First-principles data

amorphous silicon boron lanthanum oxide (Si0.64B0.26La0.1O1.82) was studied in r2SCAN+rVV10 (remark: a learned potential made the glass), where its vibrational specific heat (harmonic, T = 100 K) equals 0.254 J g⁻¹ K⁻¹, its vibrational specific heat (harmonic, T = 150 K) equals 0.379 J g⁻¹ K⁻¹, its vibrational specific heat (harmonic, T = 200 K) equals 0.485 J g⁻¹ K⁻¹, its vibrational specific heat (harmonic, T = 250 K) equals 0.575 J g⁻¹ K⁻¹, its vibrational specific heat (harmonic, T = 300 K) equals 0.652 J g⁻¹ K⁻¹ and its vibrational specific heat (harmonic, T = 400 K) equals 0.771 J g⁻¹ K⁻¹.

Within r2SCAN+rVV10, amorphous Hf66Al23Mg11 oxide (remark: a learned potential made the glass) is found to have a vibrational specific heat (harmonic, T = 100 K) of 0.126 J g⁻¹ K⁻¹, a vibrational specific heat (harmonic, T = 150 K) of 0.195 J g⁻¹ K⁻¹, a vibrational specific heat (harmonic, T = 200 K) of 0.251 J g⁻¹ K⁻¹, a vibrational specific heat (harmonic, T = 250 K) of 0.295 J g⁻¹ K⁻¹, a vibrational specific heat (harmonic, T = 300 K) of 0.327 J g⁻¹ K⁻¹ and a vibrational specific heat (harmonic, T = 400 K) of 0.369 J g⁻¹ K⁻¹.

Within r2SCAN+rVV10, amorphous Si53Mg47 oxynitride with 43% N (remark: a learned potential made the glass) is found to have a vibrational specific heat (harmonic, T = 100 K) of 0.245 J g⁻¹ K⁻¹, a vibrational specific heat (harmonic, T = 150 K) of 0.420 J g⁻¹ K⁻¹, a vibrational specific heat (harmonic, T = 200 K) of 0.569 J g⁻¹ K⁻¹, a vibrational specific heat (harmonic, T = 250 K) of 0.690 J g⁻¹ K⁻¹, a vibrational specific heat (harmonic, T = 300 K) of 0.787 J g⁻¹ K⁻¹ and a vibrational specific heat (harmonic, T = 400 K) of 0.927 J g⁻¹ K⁻¹.

amorphous Sb34Ge12Se54 was studied in r2SCAN+rVV10 (remark: a learned potential made the glass), where its vibrational specific heat (harmonic, T = 100 K) equals 0.202 J g⁻¹ K⁻¹, its vibrational specific heat (harmonic, T = 150 K) equals 0.233 J g⁻¹ K⁻¹, its vibrational specific heat (harmonic, T = 200 K) equals 0.247 J g⁻¹ K⁻¹, its vibrational specific heat (harmonic, T = 250 K) equals 0.254 J g⁻¹ K⁻¹, its vibrational specific heat (harmonic, T = 300 K) equals 0.259 J g⁻¹ K⁻¹ and its vibrational specific heat (harmonic, T = 400 K) equals 0.263 J g⁻¹ K⁻¹.

amorphous silicon calcium oxide (Si0.95Ca0.05O1.95) was studied in r2SCAN+rVV10 (remark: a learned potential made the glass), where its vibrational specific heat (harmonic, T = 100 K) equals 0.265 J g⁻¹ K⁻¹, its vibrational specific heat (harmonic, T = 150 K) equals 0.414 J g⁻¹ K⁻¹, its vibrational specific heat (harmonic, T = 200 K) equals 0.539 J g⁻¹ K⁻¹, its vibrational specific heat (harmonic, T = 250 K) equals 0.644 J g⁻¹ K⁻¹, its vibrational specific heat (harmonic, T = 300 K) equals 0.733 J g⁻¹ K⁻¹ and its vibrational specific heat (harmonic, T = 400 K) equals 0.869 J g⁻¹ K⁻¹.

amorphous Co-B-Fe (16 at.% B and 15 at.% Fe, balance Co) was studied in r²SCAN (remark: a learned potential made the glass), where its vibrational specific heat (harmonic, T = 500 K) equals 0.467 J g⁻¹ K⁻¹ and its vibrational specific heat (harmonic, T = 600 K) equals 0.474 J g⁻¹ K⁻¹.

Within r²SCAN, amorphous W-Si (38 at.% Si, balance W) (remark: a learned potential made the glass) is found to have a vibrational specific heat (harmonic, T = 100 K) of 0.111 J g⁻¹ K⁻¹, a vibrational specific heat (harmonic, T = 150 K) of 0.143 J g⁻¹ K⁻¹, a vibrational specific heat (harmonic, T = 200 K) of 0.162 J g⁻¹ K⁻¹, a vibrational specific heat (harmonic, T = 250 K) of 0.174 J g⁻¹ K⁻¹, a vibrational specific heat (harmonic, T = 300 K) of 0.181 J g⁻¹ K⁻¹ and a vibrational specific heat (harmonic, T = 400 K) of 0.189 J g⁻¹ K⁻¹.

amorphous Co-B-Cr-Al (25 at.% B, 16 at.% Cr and 8 at.% Al, balance Co) was studied in r²SCAN (remark: a learned potential made the glass), where its vibrational specific heat (harmonic, T = 100 K) equals 0.224 J g⁻¹ K⁻¹, its vibrational specific heat (harmonic, T = 150 K) equals 0.334 J g⁻¹ K⁻¹, its vibrational specific heat (harmonic, T = 200 K) equals 0.404 J g⁻¹ K⁻¹, its vibrational specific heat (harmonic, T = 250 K) equals 0.450 J g⁻¹ K⁻¹, its vibrational specific heat (harmonic, T = 300 K) equals 0.481 J g⁻¹ K⁻¹ and its vibrational specific heat (harmonic, T = 400 K) equals 0.517 J g⁻¹ K⁻¹.

amorphous Ga54In26Zn20 oxide was studied in r2SCAN+rVV10 (remark: a learned potential made the glass), where its vibrational specific heat (harmonic, T = 500 K) equals 0.522 J g⁻¹ K⁻¹ and its vibrational specific heat (harmonic, T = 600 K) equals 0.538 J g⁻¹ K⁻¹.

Within r2SCAN+rVV10, amorphous Sb27Sn8Se65 (remark: a learned potential made the glass) is found to have a vibrational specific heat (harmonic, T = 100 K) of 0.203 J g⁻¹ K⁻¹, a vibrational specific heat (harmonic, T = 150 K) of 0.233 J g⁻¹ K⁻¹, a vibrational specific heat (harmonic, T = 200 K) of 0.246 J g⁻¹ K⁻¹, a vibrational specific heat (harmonic, T = 250 K) of 0.253 J g⁻¹ K⁻¹, a vibrational specific heat (harmonic, T = 300 K) of 0.257 J g⁻¹ K⁻¹ and a vibrational specific heat (harmonic, T = 400 K) of 0.261 J g⁻¹ K⁻¹.

Within r2SCAN+rVV10, amorphous Se-Sb (27 at.% Sb, balance Se) (remark: a learned potential made the glass) is found to have a vibrational specific heat (harmonic, T = 100 K) of 0.209 J g⁻¹ K⁻¹, a vibrational specific heat (harmonic, T = 150 K) of 0.240 J g⁻¹ K⁻¹, a vibrational specific heat (harmonic, T = 200 K) of 0.254 J g⁻¹ K⁻¹, a vibrational specific heat (harmonic, T = 250 K) of 0.261 J g⁻¹ K⁻¹, a vibrational specific heat (harmonic, T = 300 K) of 0.266 J g⁻¹ K⁻¹ and a vibrational specific heat (harmonic, T = 400 K) of 0.270 J g⁻¹ K⁻¹.

Within r2SCAN+rVV10, amorphous Ta54Nb21Zr15Hf10 oxide (remark: a learned potential made the glass) is found to have a vibrational specific heat (harmonic, T = 100 K) of 0.140 J g⁻¹ K⁻¹, a vibrational specific heat (harmonic, T = 150 K) of 0.209 J g⁻¹ K⁻¹, a vibrational specific heat (harmonic, T = 200 K) of 0.262 J g⁻¹ K⁻¹, a vibrational specific heat (harmonic, T = 250 K) of 0.303 J g⁻¹ K⁻¹, a vibrational specific heat (harmonic, T = 300 K) of 0.333 J g⁻¹ K⁻¹ and a vibrational specific heat (harmonic, T = 400 K) of 0.373 J g⁻¹ K⁻¹.

amorphous Fe-B-Zr (16 at.% B and 10 at.% Zr, balance Fe) was studied in r²SCAN (remark: a learned potential made the glass), where its vibrational specific heat (harmonic, T = 100 K) equals 0.228 J g⁻¹ K⁻¹, its vibrational specific heat (harmonic, T = 150 K) equals 0.317 J g⁻¹ K⁻¹, its vibrational specific heat (harmonic, T = 200 K) equals 0.369 J g⁻¹ K⁻¹, its vibrational specific heat (harmonic, T = 250 K) equals 0.400 J g⁻¹ K⁻¹, its vibrational specific heat (harmonic, T = 300 K) equals 0.420 J g⁻¹ K⁻¹ and its vibrational specific heat (harmonic, T = 400 K) equals 0.443 J g⁻¹ K⁻¹.

Within r2SCAN+rVV10, amorphous Nb53La47 oxide (remark: a learned potential made the glass) is found to have a vibrational specific heat (harmonic, T = 500 K) of 0.463 J g⁻¹ K⁻¹ and a vibrational specific heat (harmonic, T = 600 K) of 0.477 J g⁻¹ K⁻¹.

amorphous B60C40 at 1.830 g/cm³ was studied in r2SCAN+rVV10 (remark: a learned potential made the glass), where its vibrational specific heat (harmonic, T = 100 K) equals 0.189 J g⁻¹ K⁻¹, its vibrational specific heat (harmonic, T = 150 K) equals 0.403 J g⁻¹ K⁻¹, its vibrational specific heat (harmonic, T = 200 K) equals 0.635 J g⁻¹ K⁻¹, its vibrational specific heat (harmonic, T = 250 K) equals 0.856 J g⁻¹ K⁻¹, its vibrational specific heat (harmonic, T = 300 K) equals 1.05 J g⁻¹ K⁻¹ and its vibrational specific heat (harmonic, T = 400 K) equals 1.36 J g⁻¹ K⁻¹.

Within r2SCAN+rVV10, amorphous silicon titanium boron oxide (Si0.63Ti0.25B0.12O1.94) (remark: a learned potential made the glass) is found to have a vibrational specific heat (harmonic, T = 100 K) of 0.270 J g⁻¹ K⁻¹, a vibrational specific heat (harmonic, T = 150 K) of 0.414 J g⁻¹ K⁻¹, a vibrational specific heat (harmonic, T = 200 K) of 0.536 J g⁻¹ K⁻¹, a vibrational specific heat (harmonic, T = 250 K) of 0.637 J g⁻¹ K⁻¹, a vibrational specific heat (harmonic, T = 300 K) of 0.722 J g⁻¹ K⁻¹ and a vibrational specific heat (harmonic, T = 400 K) of 0.851 J g⁻¹ K⁻¹.

Within r2SCAN+rVV10, amorphous aluminum lanthanum tantalum oxide (Al0.6La0.34Ta0.06O1.56) (remark: a learned potential made the glass) is found to have a vibrational specific heat (harmonic, T = 100 K) of 0.184 J g⁻¹ K⁻¹, a vibrational specific heat (harmonic, T = 150 K) of 0.278 J g⁻¹ K⁻¹, a vibrational specific heat (harmonic, T = 200 K) of 0.354 J g⁻¹ K⁻¹, a vibrational specific heat (harmonic, T = 250 K) of 0.414 J g⁻¹ K⁻¹, a vibrational specific heat (harmonic, T = 300 K) of 0.460 J g⁻¹ K⁻¹ and a vibrational specific heat (harmonic, T = 400 K) of 0.522 J g⁻¹ K⁻¹.

amorphous bismuth hafnium tantalum oxide (Bi0.58Hf0.24Ta0.18O1.8) was studied in r2SCAN+rVV10 (remark: a learned potential made the glass), where its vibrational specific heat (harmonic, T = 100 K) equals 0.126 J g⁻¹ K⁻¹, its vibrational specific heat (harmonic, T = 150 K) equals 0.172 J g⁻¹ K⁻¹, its vibrational specific heat (harmonic, T = 200 K) equals 0.207 J g⁻¹ K⁻¹, its vibrational specific heat (harmonic, T = 250 K) equals 0.231 J g⁻¹ K⁻¹, its vibrational specific heat (harmonic, T = 300 K) equals 0.249 J g⁻¹ K⁻¹ and its vibrational specific heat (harmonic, T = 400 K) equals 0.271 J g⁻¹ K⁻¹.

amorphous Ge33S67 was studied in r2SCAN+rVV10 (remark: a learned potential made the glass), where its vibrational specific heat (harmonic, T = 500 K) equals 0.523 J g⁻¹ K⁻¹ and its vibrational specific heat (harmonic, T = 600 K) equals 0.530 J g⁻¹ K⁻¹.

non-crystalline (In2O3)0.342(SnO2)0.389(ZnO)0.161(GeO2)0.107 was studied in r2SCAN+rVV10 (remark: a learned potential made the glass), where its vibrational specific heat (harmonic, T = 100 K) equals 0.170 J g⁻¹ K⁻¹, its vibrational specific heat (harmonic, T = 150 K) equals 0.247 J g⁻¹ K⁻¹, its vibrational specific heat (harmonic, T = 200 K) equals 0.307 J g⁻¹ K⁻¹, its vibrational specific heat (harmonic, T = 250 K) equals 0.351 J g⁻¹ K⁻¹, its vibrational specific heat (harmonic, T = 300 K) equals 0.383 J g⁻¹ K⁻¹ and its vibrational specific heat (harmonic, T = 400 K) equals 0.423 J g⁻¹ K⁻¹.

Within r²SCAN, amorphous Co49B26Fe25 (remark: a learned potential made the glass) is found to have a vibrational specific heat (harmonic, T = 100 K) of 0.223 J g⁻¹ K⁻¹, a vibrational specific heat (harmonic, T = 150 K) of 0.326 J g⁻¹ K⁻¹, a vibrational specific heat (harmonic, T = 200 K) of 0.391 J g⁻¹ K⁻¹, a vibrational specific heat (harmonic, T = 250 K) of 0.433 J g⁻¹ K⁻¹, a vibrational specific heat (harmonic, T = 300 K) of 0.461 J g⁻¹ K⁻¹ and a vibrational specific heat (harmonic, T = 400 K) of 0.494 J g⁻¹ K⁻¹.

amorphous Ge26Ag7Se45Te22 was studied in r2SCAN+rVV10 (remark: a learned potential made the glass), where its vibrational specific heat (harmonic, T = 100 K) equals 0.202 J g⁻¹ K⁻¹, its vibrational specific heat (harmonic, T = 150 K) equals 0.236 J g⁻¹ K⁻¹, its vibrational specific heat (harmonic, T = 200 K) equals 0.252 J g⁻¹ K⁻¹, its vibrational specific heat (harmonic, T = 250 K) equals 0.260 J g⁻¹ K⁻¹, its vibrational specific heat (harmonic, T = 300 K) equals 0.265 J g⁻¹ K⁻¹ and its vibrational specific heat (harmonic, T = 400 K) equals 0.270 J g⁻¹ K⁻¹.

Within r2SCAN+rVV10, amorphous AlBaSrON (34.6 at.% Al, 5.5 at.% Ba, 5.5 at.% Sr, 37.6 at.% O and 16.9 at.% N) (remark: a learned potential made the glass) is found to have a vibrational specific heat (harmonic, T = 100 K) of 0.207 J g⁻¹ K⁻¹, a vibrational specific heat (harmonic, T = 150 K) of 0.325 J g⁻¹ K⁻¹, a vibrational specific heat (harmonic, T = 200 K) of 0.425 J g⁻¹ K⁻¹, a vibrational specific heat (harmonic, T = 250 K) of 0.507 J g⁻¹ K⁻¹, a vibrational specific heat (harmonic, T = 300 K) of 0.570 J g⁻¹ K⁻¹ and a vibrational specific heat (harmonic, T = 400 K) of 0.657 J g⁻¹ K⁻¹.

amorphous Se-As-Ge (15 at.% As and 13 at.% Ge, balance Se) was studied in r2SCAN+rVV10 (remark: a learned potential made the glass), where its vibrational specific heat (harmonic, T = 100 K) equals 0.221 J g⁻¹ K⁻¹, its vibrational specific heat (harmonic, T = 150 K) equals 0.264 J g⁻¹ K⁻¹, its vibrational specific heat (harmonic, T = 200 K) equals 0.286 J g⁻¹ K⁻¹, its vibrational specific heat (harmonic, T = 250 K) equals 0.298 J g⁻¹ K⁻¹, its vibrational specific heat (harmonic, T = 300 K) equals 0.304 J g⁻¹ K⁻¹ and its vibrational specific heat (harmonic, T = 400 K) equals 0.312 J g⁻¹ K⁻¹.

amorphous Zr50Ta19Ti17Al14 oxide was studied in r2SCAN+rVV10 (remark: a learned potential made the glass), where its vibrational specific heat (harmonic, T = 100 K) equals 0.168 J g⁻¹ K⁻¹, its vibrational specific heat (harmonic, T = 150 K) equals 0.266 J g⁻¹ K⁻¹, its vibrational specific heat (harmonic, T = 200 K) equals 0.344 J g⁻¹ K⁻¹, its vibrational specific heat (harmonic, T = 250 K) equals 0.402 J g⁻¹ K⁻¹, its vibrational specific heat (harmonic, T = 300 K) equals 0.446 J g⁻¹ K⁻¹ and its vibrational specific heat (harmonic, T = 400 K) equals 0.502 J g⁻¹ K⁻¹.

amorphous Ni60Hf31Ta9 was studied in r²SCAN (remark: a learned potential made the glass; some cells are partly ordered), where its vibrational specific heat (harmonic, T = 100 K) equals 0.156 J g⁻¹ K⁻¹, its vibrational specific heat (harmonic, T = 150 K) equals 0.192 J g⁻¹ K⁻¹, its vibrational specific heat (harmonic, T = 200 K) equals 0.208 J g⁻¹ K⁻¹, its vibrational specific heat (harmonic, T = 250 K) equals 0.216 J g⁻¹ K⁻¹, its vibrational specific heat (harmonic, T = 300 K) equals 0.221 J g⁻¹ K⁻¹ and its vibrational specific heat (harmonic, T = 400 K) equals 0.226 J g⁻¹ K⁻¹.

Within r2SCAN+rVV10, amorphous C64Si22N14 at 2.626 g/cm³ (remark: a learned potential made the glass) is found to have a vibrational specific heat (harmonic, T = 100 K) of 0.152 J g⁻¹ K⁻¹, a vibrational specific heat (harmonic, T = 150 K) of 0.308 J g⁻¹ K⁻¹, a vibrational specific heat (harmonic, T = 200 K) of 0.465 J g⁻¹ K⁻¹, a vibrational specific heat (harmonic, T = 250 K) of 0.611 J g⁻¹ K⁻¹, a vibrational specific heat (harmonic, T = 300 K) of 0.740 J g⁻¹ K⁻¹ and a vibrational specific heat (harmonic, T = 400 K) of 0.948 J g⁻¹ K⁻¹.

Within r2SCAN+rVV10, amorphous Hf87Zr13 oxynitride with 6% N (remark: a learned potential made the glass) is found to have a vibrational specific heat (harmonic, T = 500 K) of 0.331 J g⁻¹ K⁻¹ and a vibrational specific heat (harmonic, T = 600 K) of 0.342 J g⁻¹ K⁻¹.

amorphous Fe-B-Ta (25 at.% B and 10 at.% Ta, balance Fe) was studied in r²SCAN (remark: a learned potential made the glass), where its vibrational specific heat (harmonic, T = 500 K) equals 0.406 J g⁻¹ K⁻¹ and its vibrational specific heat (harmonic, T = 600 K) equals 0.414 J g⁻¹ K⁻¹.

Within r2SCAN+rVV10, amorphous yttrium zirconium oxide (Y0.5Zr0.5O1.75) (remark: a learned potential made the glass) is found to have a vibrational specific heat (harmonic, T = 100 K) of 0.184 J g⁻¹ K⁻¹, a vibrational specific heat (harmonic, T = 150 K) of 0.286 J g⁻¹ K⁻¹, a vibrational specific heat (harmonic, T = 200 K) of 0.362 J g⁻¹ K⁻¹, a vibrational specific heat (harmonic, T = 250 K) of 0.416 J g⁻¹ K⁻¹, a vibrational specific heat (harmonic, T = 300 K) of 0.455 J g⁻¹ K⁻¹ and a vibrational specific heat (harmonic, T = 400 K) of 0.501 J g⁻¹ K⁻¹.

Within r²SCAN, amorphous Co67B33 (remark: a learned potential made the glass) is found to have a vibrational specific heat (harmonic, T = 100 K) of 0.217 J g⁻¹ K⁻¹, a vibrational specific heat (harmonic, T = 150 K) of 0.322 J g⁻¹ K⁻¹, a vibrational specific heat (harmonic, T = 200 K) of 0.392 J g⁻¹ K⁻¹, a vibrational specific heat (harmonic, T = 250 K) of 0.439 J g⁻¹ K⁻¹, a vibrational specific heat (harmonic, T = 300 K) of 0.472 J g⁻¹ K⁻¹ and a vibrational specific heat (harmonic, T = 400 K) of 0.512 J g⁻¹ K⁻¹.

Within r²SCAN, amorphous Co-Fe-Y (11 at.% Fe and 10 at.% Y, balance Co) (remark: a learned potential made the glass) is found to have a vibrational specific heat (harmonic, T = 500 K) of 0.394 J g⁻¹ K⁻¹ and a vibrational specific heat (harmonic, T = 600 K) of 0.398 J g⁻¹ K⁻¹.